DFT results

We ran transition-state theory on HSE06-D3(BJ)//r²SCAN+rVV10 on HfCl4 adsorbed on W native oxide, modeled as a-WO3 with 4.1 OH/nm² (supercell area 1.46 nm², p_gas = 10 Pa) (remark: not checked against measurements; one patch of a glass that a learned potential made) and found that its log10 θ_eq of the intact molecule at 250 °C, neglecting reactions is -0.8.
We ran rev-vdW-DF2 on the surface reaction SiHCl3* → SiHCl2* + Cl* on the Ni-terminated δ-Ni2Si(100) surface (axes b < a < c) (remark: this method missed its lab check; it probably has a faster way to split) and found that its activation energy (E_a) relative to the adsorbed reactant state is 0.26 eV and its E_a,app (from the gas-phase reactant) is -1.31 eV.